Computed values

1. LiBNH5 (Pbca): r²SCAN+rVV10 unsigned quadrupole coupling constant (QCC) of B 0.245 MHz, highest pure quadrupole resonance frequency of boron 0.137 MHz, main component Vzz of the EFG tensor at N -7.34 ×10²¹ V/m², EFG asymmetry parameter η at the N site 0.39, unsigned quadrupole coupling constant (QCC) of N 3.63 MHz, highest pure quadrupole resonance frequency of nitrogen 3.07 MHz
2. Rb3Li2VF8 (P-3m1, #164): r²SCAN+U unsigned quadrupole coupling constant (QCC) of V 10.7 MHz, highest pure quadrupole resonance frequency of vanadium 2.29 MHz
3. HfGeS4 (Cmc21, #36): r²SCAN+rVV10 unsigned quadrupole coupling constant (QCC) of Ge 71.4 MHz, highest pure quadrupole resonance frequency of germanium 11.9 MHz
4. Sc3NiPd (P21/m): r2SCAN unsigned quadrupole coupling constant (QCC) of Pd 141 MHz, highest pure quadrupole resonance frequency of palladium 41.8 MHz